First-principles data

Nb15IrC8 (Cm) by r²SCAN → bulk modulus B 233 GPa